* COH* dissociating to CO* + H* on Al/Cu-terminated θ-CuAl2(101): rev-vdW-DF2 (remark: not checked against measurements) reaction energy relative to isolated adsorbed species, without coadsorbate interactions -0.71 eV